{"compound": "tetragonal Al₂BaSe₄", "space_group": "No. 97", "method": "r²SCAN+rVV10", "ρ_calc [g/cm³]": 4.22, "decomposition energy ΔE_d (compound minus competing phases) [meV atom⁻¹]": 9, "cohesive energy of the solid [eV/atom]": 4.44, "experimental value": "Al2BaSe4 (P4/nnc): density 4.18 g/cm³ (directly measured density)"}
{"compound": "cubic Ir₃Ge₇", "space_group": "No. 229", "method": "DFT-PBE", "ρ_calc [g/cm³]": 10.63, "decomposition energy ΔE_d (compound minus competing phases) [meV atom⁻¹]": -25, "cohesive energy of the solid [eV/atom]": 5.07, "electronic DOS g(E_F) [per eV per atom]": 0.14}
{"compound": "hexagonal ordered WI₁.₅Cl₁.₅", "space_group": "No. 189", "method": "r²SCAN+U+rVV10", "ρ_calc [g/cm³]": 5.03}
{"compound": "tetragonal BiBaK", "space_group": "No. 129", "method": "DFT-r2SCAN", "ρ_calc [g/cm³]": 4.12, "decomposition energy ΔE_d (compound minus competing phases) [meV atom⁻¹]": 124, "cohesive energy of the solid [eV/atom]": 2.53}
{"compound": "orthorhombic NaSi₂N₃", "space_group": "No. 36", "method": "DFT-r2SCAN", "ρ_calc [g/cm³]": 3.18, "decomposition energy ΔE_d (compound minus competing phases) [meV atom⁻¹]": -132, "cohesive energy of the solid [eV/atom]": 5.35}
{"compound": "trigonal Ca₂KIO₆", "space_group": "No. 162", "method": "DFT-PBE", "ρ_calc [g/cm³]": 2.82, "cohesive energy of the solid [eV/atom]": 4.21}
{"compound": "hexagonal Re₄Hf₉As", "space_group": "No. 194", "method": "DFT-r2SCAN", "ρ_calc [g/cm³]": 14.61, "decomposition energy ΔE_d (compound minus competing phases) [meV atom⁻¹]": -36, "cohesive energy of the solid [eV/atom]": 6.91, "electronic DOS g(E_F) [per eV per atom]": 0.64}
{"compound": "C15 ScAl2", "space_group": "Fd-3m", "method": "DFT-r2SCAN", "ρ_calc [g/cm³]": 3.05, "cohesive energy of the solid [eV/atom]": 4.27, "electronic DOS g(E_F) [per eV per atom]": 0.568, "experimental value": "density 3.017 g/cm³ (X-ray density)"}
{"compound": "FeNi3Al2Si2", "space_group": "P1", "method": "DFT-r2SCAN", "ρ_calc [g/cm³]": 6.23, "decomposition energy ΔE_d (compound minus competing phases) [meV atom⁻¹]": 31, "cohesive energy of the solid [eV/atom]": 4.90, "electronic DOS g(E_F) [per eV per atom]": 0.21}
{"compound": "hexagonal Ir₃LuGe₂", "space_group": "No. 191", "method": "DFT-PBE", "ρ_calc [g/cm³]": 14.42, "decomposition energy ΔE_d (compound minus competing phases) [meV atom⁻¹]": 119, "cohesive energy of the solid [eV/atom]": 6.13, "electronic DOS g(E_F) [per eV per atom]": 0.26}
{"compound": "rhombohedral KYbC₂O₆", "space_group": "No. 148", "method": "DFT-r2SCAN", "ρ_calc [g/cm³]": 4.02, "decomposition energy ΔE_d (compound minus competing phases) [meV atom⁻¹]": 8, "cohesive energy of the solid [eV/atom]": 5.70}
{"compound": "ScCrF6", "space_group": "Fm-3m", "method": "DFT-r2SCAN", "ρ_calc [g/cm³]": 2.92, "decomposition energy ΔE_d (compound minus competing phases) [meV atom⁻¹]": 4, "cohesive energy of the solid [eV/atom]": 5.27}
{"compound": "triclinic TaCrOCl₅", "space_group": "No. 1", "method": "r²SCAN+U", "ρ_calc [g/cm³]": 3.96, "decomposition energy ΔE_d (compound minus competing phases) [meV atom⁻¹]": 101}
{"compound": "Fe2MoO5(OH)", "space_group": "P1", "method": "r²SCAN+U", "ρ_calc [g/cm³]": 4.16, "decomposition energy ΔE_d (compound minus competing phases) [meV atom⁻¹]": 80}
{"compound": "cubic PbHfO3", "space_group": "Pm-3m", "method": "DFT-PBE", "ρ_calc [g/cm³]": 9.96, "decomposition energy ΔE_d (compound minus competing phases) [meV atom⁻¹]": 46, "cohesive energy of the solid [eV/atom]": 6.21}
{"compound": "monoclinic Pb₃PO₂F₇", "space_group": "No. 6", "method": "r²SCAN+rVV10", "ρ_calc [g/cm³]": 7.22, "decomposition energy ΔE_d (compound minus competing phases) [meV atom⁻¹]": 25, "cohesive energy of the solid [eV/atom]": 4.44}